DFT results

When NaMnCl3 in R-3 (at 300 K) is calculated with r2SCAN+U, the cubic forces at classical thermal displacements percent of harmonic is 27, the four phonon percent of heat carrying phonons scattering is 11 and the tunnelling percent of conductivity is 22.
We ran r2SCAN on Li2PtH6 in Fm-3m and found that its mean on site force constant (Li) is 22 N/m, its mean on site force constant (Pt) is 592 N/m and its mean on site force constant (H) is 105 N/m.
When Ti3TeO8 in P1 is calculated with r2SCAN (remark: signs depend on the cell's orientation), the second-harmonic coefficient (d33) is 0.71 pm/V, the second-harmonic coefficient (d11) is 0.57 pm/V, the second-harmonic coefficient (d16) is 0.38 pm/V and the second-harmonic coefficient (d12) is 0.15 pm/V.
When Ba2CaMgAl2F14 in C2/c is calculated with r2SCAN, the mean on site force constant (Ba) is 90 N/m, the mean on site force constant (Ca) is 144 N/m, the mean on site force constant (Mg) is 198 N/m, the mean on site force constant (Al) is 410 N/m and the mean on site force constant (F) is 131 N/m.
We ran r2SCAN on LaRhIn in P-62m and found that its compliances at 0 K (S11 + S12) is 12.2 1/TPa, its compliances at 0 K (S13) is -8.11 1/TPa and its compliances at 0 K (S33) is 19.1 1/TPa.
When La6Sn3O2 in I4/mmm is calculated with r2SCAN, the phonon energy below which half of the resistivity at 77 K lies is 11 meV.
We ran r2SCAN+rVV10 on kawazulite (Bi2Te2Se) (at T = 600 K) and found that its cubic forces at classical thermal displacements percent of harmonic is 27, its four phonon percent of heat carrying phonons scattering is 13 and its tunnelling percent of conductivity is 15.
When CoTi2O2(PO4)2 in P2_1/c (at T = 300 K) is calculated with r2SCAN+U, the lattice thermal conductivity within one 100 nm grain (a) is 3.8 W/(m K), the lattice thermal conductivity within one 100 nm grain (b) is 3.3 W/(m K) and the lattice thermal conductivity within one 100 nm grain (c) is 3.6 W/(m K).
When BaCoTe2O8 in C2/m is calculated with r2SCAN+U (remark: has imaginary modes; without LO-TO splitting), the top optical phonon is 819 cm⁻¹.
We ran r2SCAN on pabstite (BaSnSi3O9) and found that its electronic permittivity is 2.75, its ionic permittivity is 4.76, its refractive index is 1.66, its birefringence is 0.020, its reflectance below the gap is 0.061 and its electronic polarisability is 17.2 Å³ per formula unit. When it is measured, the refractive index is 1.685 (pabstite, at 589 nm, in the basal plane).
We ran HSE06 + SOC on electrons in Rb2Zn3S4 in Ibam and found that its highest power factor over relaxation time (with a coefficient of at least 100 microvolt per K, 900 K) is 11 ×10¹⁰ W/(m K² s).
When mobile electrons in ordered Ba0.5Sr0.5CO3 in C2/c is calculated with HSE06 + SOC, the Seebeck coefficient at 300 K (doping 1e+18 per cm³) is -520 μV/K, the Seebeck coefficient at 300 K (doping 1e+19 per cm³) is -326 μV/K, the Seebeck coefficient at 300 K (doping 1e+20 per cm³) is -157 μV/K and the Seebeck coefficient at 300 K (doping 1e+21 per cm³) is -43 μV/K.